At the PBEsol level, Cs₃TlK₄S₄ [Pm] shows a formation enthalpy of -0.97 eV atom⁻¹.
At the r2SCAN level, a neutral Ga vacancy (8-fold site) in Hf3Cu6Ga5 [C2/m] (28-atom cell, from the pure elements) shows a defect formation energy of 2.43 eV.
At the HISS level, the (100) YSc₂N₃ surface [Pmmn] (9.7-Å-thick slab) shows an EA of 1.73 eV.
At the HSE06 level, WSi₂O₆ [C2/c] shows a volume per atom of 11.3 Å^3/atom.
At the r2SCAN level, ZrTiPd2 [P4/mmm] shows a formation enthalpy of -0.58 eV atom⁻¹.
At the SOGGA level, the (001) Ba₂PbF₆ surface [Immm] (19.2-Å-thick slab) shows an E_vac − E_VBM of 5.09 eV.
According to HISS, a slab model of the (001) surface of TaV₅W₆ (approx. thickness: 13 Å, orientation: {110} (parent cubic basis), substitution: Ti for outermost V) has a calculated band-gap energy of 0.00 eV.
According to HSE06, a substitutional N impurity at the O site (2-fold site) in MgVO₃ [Cmcm] (1 out of 24) has a calculated widest band gap in the vicinity of the Fermi level of 3.180 eV, a calculated HOMO-LUMO gap of 3.180 eV, a total magnetic moment per cell of 7 μB and a maximum spin magnetic moment on a single atom of 0.784 μB.
At the PET-MAD-S 1.6 (machine-learned potential) level, Cd₄SnGe₃As₈ [C2] shows a K0 of 59 GPa.
At the mTASK level, the (110) MgTi₂Nb surface [P4/mmm] (4.7-Å-thick slab) shows a D(E) averaged from about 0.2 eV below to about 0.2 eV above EF of 1.018 states/eV per atom.
At the BEEF-vdW level, the (101) surface of Sc6C2Bi3 [I4/mmm] (13.0 Å film) shows a vacuum work function of 3.50 eV.
At the PBEsol level, a substitutional Rh impurity at the Ga site in chalcopyrite copper gallium sulfide (1 out of 8) shows a substitution energy of 2.11 eV.
According to EAM (force field), W₄Mo₃ [R3m] has a shear modulus (VRH average) of 142.3 GPa, a polycrystalline Young's modulus (Hill) of 367.4 GPa, an elastic stiffness coefficient c11 of 480.3 GPa, an elastic stiffness coefficient c12 of 197.8 GPa, an elastic stiffness coefficient c13 of 201.8 GPa and an elastic stiffness coefficient c33 of 480.0 GPa.
At the HISS level, the (010) facet of potassium hexafluoroarsenate (KAsF₆) [C2/m] (7.7-Å-thick slab) shows a calculated band-gap energy of 9.73 eV.
According to vdW-DF-cx, the (101̄0) facet of yttrium fluoroselenide (YSeF) [P6₃/mmc] (3.5-Å-thick slab) has an EA of 3.42 eV.
According to HISS+SOC, the (010) Ta₅Cr surface [Cmmm] (13.6-Å-thick slab) has a calculated band-gap energy of 0.00 eV.
At the EAM (force field) level, WNi₃ [Pm3̄n] shows a shear modulus (VRH average) of 28.24 GPa, a polycrystalline Young's modulus (Hill) of 80.65 GPa, an elastic stiffness coefficient c11 of 348.6 GPa, an elastic stiffness coefficient c12 of 106.2 GPa, an elastic stiffness coefficient c44 of 3.58 GPa and a νH of 0.428.
According to LDA, S substituting for P (next to 1 B) in InAlBP3 [P3m1] (1 in 27) (remark: doubtful: it includes the strain energy of another functional's geometry) has a substitution energy of -0.19 eV.
According to GFN1-xTB (tight binding), a neutral Ge vacancy (site 4 of 11) in SnGe11 [Pm] (24-atom cell) (remark: doubtful: a label or description may not fit the structure that was computed) has a D(E) averaged from about 0.4 eV below to about 0.4 eV above EF of 0.311 states/eV per atom.
At the r2SCAN level, Nb₇Mo [I4/mmm] shows a unit-cell edge length a of 4.630 Å and a cell parameter along the c axis of 13.16 Å.
At the HSE06 level, the (110) surface of LiLuNiGe [F-43m] (8.7 Å film) (remark: doubtful) shows a vacuum work function of 2.35 eV.
According to r2SCAN, a substitutional Nb impurity at the W site in a sheet of tungsten difluoride dioxide (WO₂F₂) (with 25% niobium) has an EA of 8.85 eV.
At the HSE06 level, the (100) HfSbTe surface [Immm] (9.6-Å-thick slab) shows a calculated band-gap energy of 0.00 eV.
According to PBEsol+DMFT, FeGa₄Al [I4/mcm] has a calculated band-gap energy of 0.00 eV.